Calculated properties

Eu2GeSe4 (space group P21/m, monoclinic)
functional: r2SCAN+rVV10
CBM effective mass: 0.94 m_e

Ca2Ni4ZnAs3 (space group P-4m2, tetragonal)
functional: r2SCAN meta-GGA
reflectance at 450 nm: 43 %
reflectance at 550 nm: 53 %
reflectance at 633 nm: 56 %
reflectance at 650 nm: 56 %

Fe(HF2)F2 (space group C2/c, monoclinic)
functional: r2SCAN+U+rVV10
heat of formation: -2.24 eV per atom

Ba4Pd3In (space group Pmm2, orthorhombic)
functional: r2SCAN meta-GGA
V/N: 33.5 Å³ per atom

Sc2AgAl3 (space group Fmmm, orthorhombic)
functional: r2SCAN meta-GGA
single-crystal elastic constant C44: 70.7 GPa
single-crystal elastic constant C55: 63.7 GPa
single-crystal elastic constant C66: 66.9 GPa

Ti3O5 (space group C2/m)
functional: r2SCAN+U
single-crystal elastic constant C44: 66.0 GPa
single-crystal elastic constant C55: 85.5 GPa
single-crystal elastic constant C66: 45.0 GPa
single-crystal elastic constant C15: -1.3 GPa
single-crystal elastic constant C25: 13.4 GPa
single-crystal elastic constant C35: 52.9 GPa

Cs2GeI2Br2 (space group I4/mmm)
functional: r2SCAN+rVV10
CBM effective mass: 0.27 m_e

SrAu2O4 (space group I41/a, tetragonal)
functional: r2SCAN shifted to the HSE06 gap
refractive index n (λ → ∞): 2.33
clamped-ion dielectric permittivity ε(∞): 5.42
real part of the complex refractive index at 589 nm: 2.43
static electronic birefringence: 0.212
birefringence (λ = 589 nm): 0.245
ν_d: 17

ZnGaAl14 (space group Amm2, orthorhombic)
functional: r2SCAN meta-GGA
Fermi-level density of states: 0.37 per eV per atom

Ag2Sb3Te3Se2 (space group I4/mmm, tetragonal)
functional: r2SCAN+rVV10
V/N: 28.8 Å³ per atom

SrSi6N8 (space group Imm2, orthorhombic)
functional: r2SCAN meta-GGA
elastic shear modulus: 109 GPa
Young modulus: 268 GPa
Poisson's ratio: 0.22
crystallographic density D_x: 3.47 g/cm³
bulk modulus B: 161 GPa
universal anisotropy factor A_U: 0.24

Zr2AlSn (space group P21/m)
functional: r2SCAN meta-GGA
single-crystal elastic constant C11: 216 GPa
single-crystal elastic constant C12: 56.5 GPa
single-crystal elastic constant C13: 81.6 GPa
single-crystal elastic constant C22: 190 GPa
single-crystal elastic constant C23: 84.3 GPa
single-crystal elastic constant C33: 144 GPa

LaMgAuP2 (space group P3m1, trigonal)
functional: r2SCAN shifted to the HSE06 gap
refractive index n (λ → ∞): 3.57
clamped-ion dielectric permittivity ε(∞): 12.7
real part of the complex refractive index at 589 nm: 4.80
static electronic birefringence: 0.086
birefringence (λ = 589 nm): 0.665
direct optical absorption onset E_onset at 1 μm⁻¹: 1.52 eV

Sr5Pt2In (space group I4/mcm, tetragonal)
functional: r2SCAN meta-GGA
Sr 4d contribution to N(E_F) in states per eV per Sr atom: 0.26
Pt 5d contribution to N(E_F) in states per eV per Pt atom: 0.049
In 5s contribution to N(E_F) in states per eV per In atom: 0.027
In 5p contribution to N(E_F) in states per eV per In atom: 0.57

YAuAl (space group P-6m2, hexagonal)
functional: r2SCAN meta-GGA
main component V_zz of the EFG tensor at Al: 3.00 ×10²¹ V/m²
EFG asymmetry (Al): 0.00
unsigned quadrupole coupling constant (QCC) of Al: 10.6 MHz
position of the highest-frequency peak in the aluminum NQR spectrum: 3.19 MHz

Au7Al3 (space group P63mc)
functional: r2SCAN meta-GGA
⟨ε_2^inter⟩ (800–2500 nm): 51